[DFT-r2SCAN] amorphous InGaZnO4, O atom (bonded to 1 In, 1 Ga and 2 Zn; 3.17 Å from the defect) at an O vacancy (charge +2; the missing O was bonded to 2 In, 1 Ga and 1 Zn; nearest metals Zn at 2.5 Å, In at 2.5 Å, Ga at 2.7 Å, In at 2.8 Å and Zn at 3.1 Å) (remark: such values missed their lab check; a learned potential made the glass): ¹⁷O quadrupolar coupling constant C_Q = 3.34 MHz, electric-field-gradient (EFG) asymmetry η = 0.28
[HSE06 on r2SCAN geometries] amorphous In-Ga-Zn oxide (In:Ga:Zn = 2:1:2), O atom (bonded to 1 In, 1 Ga and 1 Zn; 3.44 Å from the defect) at an O vacancy holding one H (charge +1; as H on metal; the missing O was bonded to 2 In and 2 Zn; nearest metals In at 2.1 Å, In at 2.3 Å, Zn at 2.5 Å, Zn at 3.1 Å and In at 3.7 Å) (remark: such values missed their lab check; a learned potential made the glass): ¹⁷O quadrupolar coupling constant C_Q = 4.34 MHz
[LAK on r2SCAN geometries] amorphous phase of In-Ga-Zn-O with 1:3:2 cation stoichiometry, O atom (bonded to 2 Ga and 2 Zn at 1.90 to 2.03 Å), quenched structure 7, no defects (remark: such values missed their lab check; a learned potential made the glass): ¹⁷O quadrupolar coupling constant C_Q = -1.98 MHz
[HSE06 on r2SCAN geometries] amorphous Ga-Zn oxide (Ga:Zn = 2:1), O atom (bonded to 2 Ga and 1 Zn; 2.62 Å from the defect) at an O vacancy holding one H (charge +1; as H on metal; the missing O was bonded to 2 Ga and 1 Zn; nearest metals Ga at 1.8 Å, Zn at 2.2 Å, Ga at 2.8 Å, Ga at 3.1 Å and Ga at 3.3 Å) (remark: such values missed their lab check; a learned potential made the glass): ¹⁷O quadrupolar coupling constant C_Q = 4.80 MHz